Formula  Space group  Case  Functional  Result  experiment
defect chalcopyrite zinc gallium selenide  No. 82  gap: HSE06, wavelength: 2000, thickness: 500  r2SCAN+rVV10 with independent particles and HSE06's gap  ion-clamped dielectric constant within the independent-particle approximation (IPA) 6.73  -
silicon diiodide (SiI2)  No. 62  -  an independent-particle absorption spectrum (r2SCAN, shifted to HSE06's gap)  ion-clamped dielectric constant within the independent-particle approximation (IPA) 5.15; computed optical absorption edge minus bandgap 0.08 eV  -
GaTeCl  No. 58  gap: HSE06, wavelength: 589, thickness: 500  r2SCAN+rVV10 with independent particles and HSE06's gap  ion-clamped dielectric constant within the independent-particle approximation (IPA) 5.88  -
ScIn3Br6  No. 148  gap: HSE06, wavelength: 589, thickness: 500  r2SCAN with independent particles and HSE06's gap  ion-clamped dielectric constant within the independent-particle approximation (IPA) 4.77  -
PdInGaTe4  I-4  gap: own, wavelength: 589, thickness: 500  r2SCAN+rVV10 with independent particles and r2SCAN+rVV10's gap  ion-clamped dielectric constant within the independent-particle approximation (IPA) 12.59  -
potassium tellurite (K2TeO3)  No. 147  -  an independent-particle absorption spectrum (r2SCAN, shifted to HSE06's gap)  ion-clamped dielectric constant within the independent-particle approximation (IPA) 2.95; constringence 29.8; spread in the absorption edge across light polarizations 0.25 eV; optical absorption coefficient α at 240 nm 11.09 per μm; computed optical absorption edge minus bandgap 0.22 eV  -
SrSnSeS  P4mm  gap: own, wavelength: 589, thickness: 500  r2SCAN with independent particles and r2SCAN+rVV10's gap  ion-clamped dielectric constant within the independent-particle approximation (IPA) 16.33  -
BaBC3N3  No. 167  gap: HSE06, wavelength: 589, thickness: 500  r2SCAN with independent particles and HSE06's gap  ion-clamped dielectric constant within the independent-particle approximation (IPA) 4.23  -
RbNbO2Cl2  No. 11  gap: HSE06, wavelength: 589, thickness: 500  r2SCAN+rVV10 with independent particles and HSE06's gap  ion-clamped dielectric constant within the independent-particle approximation (IPA) 3.67  -
CdIn2Te4  I-42m  -  r2SCAN+rVV10 with independent particles and r2SCAN+rVV10's gap  ion-clamped dielectric constant within the independent-particle approximation (IPA) 9.15; spread in the absorption edge across light polarizations 0.22 eV  -
NaAg3O2  No. 72  -  an independent-particle absorption spectrum (r2SCAN, shifted to HSE06's gap)  ion-clamped dielectric constant within the independent-particle approximation (IPA) 5.60; long-wavelength birefringence in the independent-particle approximation 0.096; long-wavelength refractive index (IPA) 2.37; spread in the absorption edge across light polarizations 0.75 eV; computed optical absorption edge minus bandgap 0.50 eV  -
HfGeTe4  No. 36  -  r2SCAN+rVV10 with independent particles and G0W0's gap  ion-clamped dielectric constant within the independent-particle approximation (IPA) 13.11; spread in the absorption edge across light polarizations 0.35 eV; maximum theoretical power conversion efficiency (PCE) of a solar absorber layer 500 nm thick 21.6 %  -
Rb2SnO2  No. 19  -  r2SCAN+rVV10 with independent particles and HSE06's gap  ion-clamped dielectric constant within the independent-particle approximation (IPA) 3.68; constringence 10.2; spread in the absorption edge across light polarizations 0.24 eV; maximum theoretical power conversion efficiency (PCE) of a solar absorber layer 500 nm thick 3.6 %; optical absorption coefficient α at 589 nm 0.00 per μm  -
NbSe2Cl2  C2/m  -  r2SCAN+rVV10 with independent particles and HSE06's gap  ion-clamped dielectric constant within the independent-particle approximation (IPA) 6.77; spread in the absorption edge across light polarizations 1.14 eV; maximum theoretical power conversion efficiency (PCE) of a solar absorber layer 500 nm thick 19.9 %; optical absorption coefficient α at 589 nm 1.06 per μm  -
YPtSb  F-43m  -  r2SCAN+rVV10 with independent particles and r2SCAN+rVV10's gap  ion-clamped dielectric constant within the independent-particle approximation (IPA) 17.65; spread in the absorption edge across light polarizations 0.00 eV  -
antimony sulfobromide (SbSBr)  No. 62  -  an independent-particle absorption spectrum (r2SCAN+rVV10, shifted to HSE06's gap)  ion-clamped dielectric constant within the independent-particle approximation (IPA) 8.05; spread in the absorption edge across light polarizations 0.23 eV; computed optical absorption edge minus bandgap 0.24 eV  -
Ba2OTe  No. 129  -  r2SCAN with independent particles and HSE06's gap  ion-clamped dielectric constant within the independent-particle approximation (IPA) 4.81; spread in the absorption edge across light polarizations 0.84 eV; maximum theoretical power conversion efficiency (PCE) of a solar absorber layer 500 nm thick 5.6 %; optical absorption coefficient α at 589 nm 0.00 per μm  -
AgAsOF4  No. 82  -  an independent-particle absorption spectrum (r2SCAN+rVV10, shifted to HSE06's gap)  ion-clamped dielectric constant within the independent-particle approximation (IPA) 2.56; constringence 46.3; spread in the absorption edge across light polarizations 0.52 eV; computed optical absorption edge minus bandgap 0.60 eV  -
CsSiI3  No. 160  -  r2SCAN+rVV10 with independent particles and HSE06's gap  ion-clamped dielectric constant within the independent-particle approximation (IPA) 7.72; spread in the absorption edge across light polarizations 0.22 eV; optical absorption coefficient α at 589 nm 23.76 per μm  -
ThTiBr4Cl4  No. 5  -  r2SCAN+rVV10 with independent particles and HSE06's gap  ion-clamped dielectric constant within the independent-particle approximation (IPA) 3.94; constringence 12.4; spread in the absorption edge across light polarizations 0.16 eV; maximum theoretical power conversion efficiency (PCE) of a solar absorber layer 500 nm thick 2.9 %; optical absorption coefficient α at 589 nm 0.00 per μm  -
potassium dimolybdate (K2Mo2O7)  No. 2  -  r2SCAN with independent particles and HSE06's gap  ion-clamped dielectric constant within the independent-particle approximation (IPA) 3.69; constringence 26.6; spread in the absorption edge across light polarizations 0.15 eV; optical absorption coefficient α at 589 nm 0.00 per μm  -
tin(II) oxalate (SnC2O4)  No. 15  -  r2SCAN+rVV10 with independent particles and HSE06's gap  ion-clamped dielectric constant within the independent-particle approximation (IPA) 3.45; constringence 25.2; spread in the absorption edge across light polarizations 0.30 eV; optical absorption coefficient α at 589 nm 0.00 per μm  -
Cd2(BF4)As  P212121  -  r2SCAN+rVV10 with independent particles and HSE06's gap  ion-clamped dielectric constant within the independent-particle approximation (IPA) 4.05; constringence 8.4; maximum theoretical power conversion efficiency (PCE) of a solar absorber layer 500 nm thick 3.2 %; optical absorption coefficient α at 589 nm 0.00 per μm  -
KNbS3  No. 36  gap: HSE06, wavelength: 589, thickness: 500  r2SCAN with independent particles and HSE06's gap  ion-clamped dielectric constant within the independent-particle approximation (IPA) 6.22  -
LuCdCCl  No. 164  -  r2SCAN+D4 with independent particles and r2SCAN+D4's gap  ion-clamped dielectric constant within the independent-particle approximation (IPA) 7.73; spread in the absorption edge across light polarizations 0.22 eV  -
ZnInAsTe  No. 31  -  r2SCAN+rVV10 with independent particles and HSE06's gap  ion-clamped dielectric constant within the independent-particle approximation (IPA) 9.30; spread in the absorption edge across light polarizations 0.04 eV; maximum theoretical power conversion efficiency (PCE) of a solar absorber layer 100 nm thick 19.4 %; optical absorption coefficient α at 589 nm 6.06 per μm  -
zinc indium sulfide (ZnIn2S4)  No. 156  -  r2SCAN+rVV10 with independent particles and HSE06's gap  ion-clamped dielectric constant within the independent-particle approximation (IPA) 6.70; spread in the absorption edge across light polarizations 0.54 eV; maximum theoretical power conversion efficiency (PCE) of a solar absorber layer 500 nm thick 24.6 %; optical absorption coefficient α at 589 nm 3.66 per μm  ZnIn2S4 (phase not stated): electronic permittivity = 6 (in the basal plane, 300 K, uniaxial (non-spinel) modification, infrared)
perovskite barium hafnium sulfide  -  -  an independent-particle absorption spectrum (r2SCAN, shifted to HSE06's gap)  ion-clamped dielectric constant within the independent-particle approximation (IPA) 6.35; long-wavelength birefringence in the independent-particle approximation 0.131; long-wavelength refractive index (IPA) 2.52; spread in the absorption edge across light polarizations 0.46 eV; computed optical absorption edge minus bandgap 0.84 eV  -
BaHgTe2  No. 141  -  r2SCAN+rVV10 with independent particles and HSE06's gap  ion-clamped dielectric constant within the independent-particle approximation (IPA) 7.96; spread in the absorption edge across light polarizations 0.06 eV; maximum theoretical power conversion efficiency (PCE) of a solar absorber layer 500 nm thick 18.4 %; optical absorption coefficient α at 589 nm 2.42 per μm  -
Nb2O2Br3Cl  No. 1  -  an independent-particle absorption spectrum (r2SCAN+D4, shifted to HSE06's gap)  ion-clamped dielectric constant within the independent-particle approximation (IPA) 5.39; computed optical absorption edge minus bandgap 0.29 eV  -
Tl2TiF6  No. 164  gap: HSE06, wavelength: 225, thickness: 500  r2SCAN+rVV10 with independent particles and HSE06's gap  ion-clamped dielectric constant within the independent-particle approximation (IPA) 3.33  -
CuGaGeTe4  No. 82  -  r2SCAN+rVV10 with independent particles and HSE06's gap  ion-clamped dielectric constant within the independent-particle approximation (IPA) 11.49; spread in the absorption edge across light polarizations 0.04 eV; optical absorption coefficient α at 589 nm 26.64 per μm  -